{"compound": "reaction Al(Me-amd)(C2H5)2* → Al(C2H5)2* + Me-amd* on Al-terminated RuAl(100)", "system": "Me-amd: N,N'-dimethylacetamidinate", "method": "RPBE//rev-vdW-DF2", "remark": "this method puts whole depositions too far uphill", "ΔrE for separately adsorbed species [eV]": -0.42}
{"compound": "glassy Ga₂O₃", "system": "Ga atom (neighbours O at 1.85, 1.85 and 1.89 Å; nearest metal Ga at 2.82 Å; 1.41 Å from the defect) with the most spin in its sphere at an O vacancy holding one H (charge 0; as H on metal; the missing O was bonded to 3 Ga; nearest metals Ga at 1.4 Å, Ga at 1.8 Å, Ga at 2.6 Å, Ga at 3.4 Å and Ga at 3.5 Å)", "method": "r²SCAN", "remark": "a learned potential made the glass; this form is never the stable one in HSE06", "local s spin magnetization inside the PAW sphere [electrons]": 0.112, "p-orbital spin population in the atom's PAW sphere [electrons]": 0.108, "d-projected spin population within the atomic PAW sphere [electrons]": 0.008}
{"compound": "the gas-phase reaction WCl5 + Si(CH3)(OSiH3)3 → W(CH3)Cl4 + SiCl(OSiH3)3", "system": "second reactant: a molecular model of a methyl; surface modeled: a low-k organosilicate", "method": "transition-state theory with Eckart tunneling on ωB97M-V//ωB97X-D3(BJ)", "remark": "not checked against measurements; strong spin-orbit coupling is left out", "log10 k_HPL at 100 °C (k in cm³/molecule/s)": -36.5, "log10 k_HPL at 200 °C (k in cm³/molecule/s)": -32.2, "log10 k_HPL at 300 °C (k in cm³/molecule/s)": -29.4, "log10 k_HPL at 400 °C (k in cm³/molecule/s)": -27.5}
{"compound": "O interstitial in amorphous InGaZnO₄ (cooling rate 270 K/ps)", "system": "site hosting a peroxide (O₂²⁻) unit at defect charge 0, one O lying 1.91 and 1.98 Å from two Zn atoms, the other 1.91 Å from Ga and 2.16 Å from Zn", "method": "HSE06", "remark": "a learned potential made the glass; not checked against measurements, and a related check on crystals missed; the RPA puts such levels lower in energy; one site in one model", "transition level (0/2-) below Ec [eV]": 1.04}
{"compound": "Si(100)-(2×1) surface with one NH₂ and one H per dimer and all NH₂ groups aligned on one side of the row", "system": "reaction Si-H* + SiMe3(NMe2) → Si-NMe2* + SiHMe3 (SiMe3(NMe2) = (dimethylamino)trimethylsilane), A = 1.18 nm², P = 10 Pa", "method": "transition-state theory on optB88-vdW//r²SCAN+rVV10", "remark": "r2SCAN+rVV10 missed its lab check on sticking probabilities; a higher saddle may lie on the way; an unconfirmed saddle; from a constrained structure, not a true saddle; with estimated vibrations", "log10(k/s⁻¹) from the adsorbed state at 250 °C": -5.3}
{"compound": "a-SiO₂ functionalized with OH at 4.1 groups/nm²", "system": "C atom (in a molecule with no bond to the surface; bonded to 2 H, N and C; one of 4 alike) of intact adsorbed Zr(NEtMe)4, at a coverage of 0.69/nm²", "method": "r²SCAN ΔSCF on r²SCAN+rVV10 geometries", "remark": "not checked against measurements; one small patch, and a learned potential made the glass; the surface is metastable, as it has a lower form; at best metastable, as a reacted form is lower", "core-level C 1s binding-energy shift (relative to C bonded to 2 H, N and C in gaseous Zr(NEtMe)4) [eV]": 0.14, "initial-state part of the C 1s shift (relative to C bonded to 2 H, N and C in gaseous Zr(NEtMe)4) [eV]": 0.89, "final-state (screening) part of the C 1s shift (relative to C bonded to 2 H, N and C in gaseous Zr(NEtMe)4) [eV]": -0.75}
{"compound": "free-standing (110) film of 7 cation layers cut from zinc blende (F-43m) ZnO", "system": "hkl relative to a 4.5 Å × 4.5 Å × 4.5 Å cell, unpassivated", "method": "HSE06 on r²SCAN+rVV10 geometries", "remark": "not checked against measurements; the k-mesh can miss a band edge", "mean electron affinity χ of the two faces, referenced to the bulk conduction band minimum [eV]": 4.63}
{"compound": "In on Ta's site in amorphous Ta50Si20N30", "system": "mean over sites", "method": "RPBE on r²SCAN geometries", "remark": "not checked against measurements; a learned potential made the glass; some hops end in hardly any well; sites were chosen for an easy hop of the host's atom", "jump barrier into an adjacent tantalum vacancy [eV]": 0.60, "ΔEa vs Ta self-diffusion, vacancy hop (barrier difference − binding) [eV]": -1.57}
{"compound": "isolated surface vacancy on fcc-Ir(210)", "system": "ideal, unreconstructed surface", "method": "RPBE + transition-state theory with r²SCAN vibrations", "remark": "the same calculation in r2SCAN missed its lab check on pure metals' adatoms; this ideal face wouldn't be stable in equilibrium", "log10 of the defect diffusivity along [001] in cm²/s at 300 °C": -13.0}
{"compound": "interstitial hydrogen in amorphous indium gallium zinc oxide (In:Ga:Zn = 10:1:1)", "system": "mean of the samples", "method": "HSE06", "remark": "a learned potential made the glass; not checked against measurements; the RPA puts such levels lower in energy", "(+1/-1) transition level below the conduction band minimum (most stable site for each charge state, hydride only for charge -1) [eV]": -1.27}
{"compound": "sphalerite-structure AlN:Yb (25 at.% of cations)", "system": "0 GPa, Al₃₆Yb₁₂N₄₈ quasirandom supercell, single configuration", "method": "HSE06 on r²SCAN+rVV10 geometries", "remark": "not checked against measurements", "energy difference from the wurtzite phase, E − E_wurtzite [meV per formula unit]": 116.2}
{"compound": "the reaction Rh(acac)3* → Rh(CH3C(O)CHC(CH2)O)(acac)2* + H* on Si-terminated MnP-type RhSi(011) (axes b < a < c)", "system": "acac: acetylacetonate", "method": "rev-vdW-DF2", "remark": "this method missed its lab check; the barrier may be too low, as DFT didn't follow the whole path", "transition-state energy relative to the adsorbed reactant [eV]": 0.82, "transition-state energy referenced to the vapor-phase reactant [eV]": -0.88}
{"compound": "the gas-phase reaction SiF3(NHiPr) → SiF3(NH2) + propene", "method": "CCSD(T)//PBE0-D3(BJ)", "remark": "not checked against measurements", "ΔH_rxn at 298 K [kJ mol⁻¹]": 64.5}
{"compound": "RuO₄ on the bare (111) surface of bixbyite Y₂O₃", "system": "molecular adsorption, coverage 0.52 nm⁻²", "method": "HSE06-D3//r²SCAN+rVV10", "remark": "not checked against measurements; the program warned about an electronic state; the gap nearly closes, so it's sensitive to the cell and method", "electronic adsorption energy ΔE_ads, exothermic negative [eV]": -1.34}
{"compound": "the aqueous cleavage of the Si-N bond of Si(NHSiH3)2F-NHSiH3 (a cluster model of silicon nitride) by HCl", "system": "3 further explicit waters, etchant at 1 mol/L, its parts already together, an alternative to the lowest path found, associative path", "method": "r²SCAN-D4/SMD//B3LYP-D4", "remark": "this method missed its lab check; ωB97M-V's Si-N barriers are far below those from measured etch rates", "overall free-energy barrier ΔG‡ (25 °C, largest climb from the reactants or any earlier minimum) [kJ mol⁻¹]": 54.8}
{"compound": "a shorted capacitor of wurtzite Al0.67Sc0.33N (0001) between Al(111) electrodes", "system": "16 cation planes thick, ordered alloy with zigzag chains of the rarer cation, fcc Al strained to fit the film, abrupt single-domain model", "method": "HSE06 band edges on the r²SCAN+rVV10 line-up", "remark": "this method missed its lab check; an electrode reconstructed", "Φn (P pointing away from the interface) [eV]": 1.25, "electron barrier height for polarization directed toward the interface [eV]": 1.45, "Schottky barrier for holes ΦBp (P away from the contact) [eV]": 2.98, "depth of the valence-band maximum below the electrode Fermi level (P toward the interface) [eV]": 2.77}
{"compound": "non-crystalline In-Ga oxide of metal composition In:Ga = 3:1", "system": "O atom (bonded to 2 In and 1 Ga; 2.70 Å from the defect) at an O vacancy (charge 0; the missing O was bonded to 2 In and 2 Ga; nearest metals Ga at 1.8 Å, In at 1.9 Å, Ga at 2.2 Å, In at 2.7 Å and Ga at 3.3 Å)", "method": "LAK on r²SCAN geometries", "remark": "such values missed their lab check; a learned potential made the glass; it may ionize in a larger cell", "C_Q (e²qQ/h) of ¹⁷O [MHz]": 3.98}
{"compound": "AlN", "space_group": "P6₃mc", "system": "Al-site Ti at the (11-20) prism-plane stacking fault, 1/2[1-101] shift, net charge +1 in units of the elementary charge", "method": "r²SCAN", "net atomic charge of Ti from Bader analysis, site nearest the fault plane [e]": 2.04, "shortest interatomic distance from Ti at the site adjacent to the fault plane (closest site) [Å]": 1.919, "Bader charge of Ti far from the fault [e]": 2.05, "shortest bond length of Ti in the bulk-like region away from the fault [Å]": 1.915}
{"compound": "gas-phase reaction TeMe(OH) → TeMe + OH", "method": "a collision-limit estimate on ωB97M-V//PBE0-D3(BJ)", "remark": "not checked against measurements; spin-orbit coupling is treated only roughly", "log10 k∞ (s⁻¹), upper bound, 200 °C": -11.4, "log10 k∞ (s⁻¹), upper bound, 300 °C": -6.5, "log10 k∞ (s⁻¹), upper bound, 400 °C": -3.0}
{"compound": "CsCl-type AlRh", "system": "geometry optimized at the r²SCAN level", "method": "r²SCAN+SOC", "vF (Fermi-surface average) [×10⁵ m/s]": 8.64}
{"compound": "GaN(10-10), with one NH2 on each top Ga and one H on each top N", "system": "reaction N-GaMe2* + H → N-GaMe(CH2)* + H2 (hydrogen abstraction by a radical; following N-H* + GaMe3 → N-GaMe2* + CH4; the grafted Ga is bonded to one N and one NH2 of the surface), 0.99 nm² cell", "method": "transition-state theory on rev-vdW-DF2//r²SCAN+rVV10", "remark": "not checked against measurements", "log10 of the reaction rate per free site in s⁻¹ from the gas at 1 Torr and 100 °C": 5.7, "log10 of the reaction rate per free site in s⁻¹ from the gas at 1 Torr and 200 °C": 5.6, "log10 of the reaction rate per free site in s⁻¹ from the gas at 1 Torr and 300 °C": 5.5, "log10 of the reaction rate per free site in s⁻¹ from the gas at 1 Torr and 400 °C": 5.4, "log10 of the rate constant in s⁻¹ from the adsorbed state at 100 °C": 11.2, "log10 of the rate constant in s⁻¹ from the adsorbed state at 200 °C": 11.5}
{"compound": "gaseous MgH(OMe)", "system": "name: hydrido(methoxo)magnesium", "method": "ωB97X-D3(BJ)", "ZPVE [eV]": 1.264, "lowest vibrational frequency in the harmonic approximation [1/cm]": 97, "max. harmonic vib. freq. [1/cm]": 3040}
{"compound": "a free-standing (111) film of 5 cation layers cut from polar orthorhombic (Pca21) Hf0.5Zr0.5O2", "system": "polar axis c, Hf and Zr in alternate planes, at +1.5% biaxial strain, with 1 × (OH⁻ added on the positive face and H⁺ added on the negative face) per 47 Å² cell", "method": "LDA on r²SCAN+rVV10 geometries", "remark": "not checked against measurements; sensitive to the arrangement of H", "vacuum level on the side the polarization points toward minus that on the opposite side [eV]": 0.62}
{"compound": "gaseous RuO2(OH)", "system": "name: hydroxodioxoruthenium", "method": "ωB97M-V without VV10//ωB97X-D3(BJ)", "permanent electric dipole moment [D]": 1.51}
{"compound": "Hf-doped wurtzite AlN with Hf on 6.25% of cation sites and charge-compensating vacancies on 2.08% of cation sites", "system": "(0001) thin film under -1% biaxial strain, one quasirandom Al₄₄Hf₃N₄₈ supercell, monodomain state", "method": "GGA-PBEsol", "remark": "not checked against measurements", "piezoelectric stress constant e33 [C/m²]": 1.56, "piezoelectric stress constant e31 [C/m²]": -0.65, "piezoelectric stress constant e15 [C/m²]": -0.42, "thin-film piezoelectric stress constant e31,f (clamped) [C/m²]": -1.18}
{"compound": "vacant O site in amorphous In–Ga–Zn oxide (In:Ga:Zn = 2:1:2)", "system": "number of atoms: 161, sample index: 2, Fermi level: CBM, reference: ½O₂", "method": "HSE06 (relaxed in HSE06)", "remark": "a learned potential made the glass; not checked against measurements", "ΔEf(min) + ΔEm(long-range) for charge state +2 [eV]": 3.27}
{"compound": "HF-mediated In–N bond scission in the InN model cluster In(OH)₂(H₂O)-NHIn(OH)₂(H₂O) in water", "system": "plus 3 explicit H2O, etchant conc. 1 M, route beginning with attachment of the incoming group to the metal", "method": "PBE0-D3(BJ)/SMD//B3LYP-D4", "remark": "this method missed its lab check; the metal has fewer neighbors than in many solids, so may react far more easily than its film; the metal may hold too few waters; ωB97M-V's barriers on metals are below measured ones; forms with a further bridge, which can be much lower, were left out", "overall free-energy barrier ΔG‡ (25 °C, largest climb from the reactants or any earlier minimum) [kJ mol⁻¹]": 72.7, "log10 of the per-bond transition state theory rate in s⁻¹ at 25 °C in 1 M etchant": 0.0}
{"compound": "the gas-phase dissociation GeMe(OH)⁻ → Ge(OH) + CH3⁻", "method": "ωB97M-V//ωB97X-D3(BJ)", "remark": "not checked against measurements", "reaction energy for dissociation at 0 K [eV]": 2.96}
{"compound": "BaTiSe3", "space_group": "P63/mmc", "system": "r2SCAN structure", "method": "r²SCAN+SOC", "remark": "without dispersion, so weakly bound layers or chains may lie too far apart", "areal ballistic conductance for transport normal to the (0001) plane [×10¹⁵ S/m²]": 0.0946, "areal ballistic conductance for transport normal to the (10-10) plane [×10¹⁵ S/m²]": 0.0495, "areal ballistic conductance for transport normal to the (11-20) plane [×10¹⁵ S/m²]": 0.0498, "areal ballistic conductance for transport normal to the (10-11) plane [×10¹⁵ S/m²]": 0.0799}
{"compound": "gas-phase dissociative electron attachment e⁻ + BH(NMe2)2 → B(NMe2)2⁻ + H", "method": "B2GP-PLYP-D3(BJ)//ωB97X-D3(BJ)", "remark": "not checked against measurements", "thermodynamic energy threshold E_thr at 0 K [eV]": 4.60}
{"compound": "clean tungsten (110) surface", "system": "reaction HfCl4 → HfCl3* + Cl* at a full inhibitor layer of ethanol (bound by EtOH → C2H5O* + ½ H2; 6.7 per nm²), 1.48 nm² periodic slab model", "method": "r²SCAN+rVV10", "remark": "includes a rearrangement of the surface; the inhibitors move aside, over an unknown barrier", "dTS(Hf–Cl), reacting atoms [Å]": 3.23, "dTS(Cl–W), reacting atoms [Å]": 2.80}
{"compound": "CH₃CH* on Si-terminated TaSi₂(10-12)", "method": "rev-vdW-DF2", "total net Bader charge summed over the adsorbate atoms [e]": -1.03, "work function change upon adsorption at one adsorbate per 1.53 nm² [eV]": -0.13, "highest adsorbate normal-mode frequency (harmonic approximation) [1/cm]": 2978}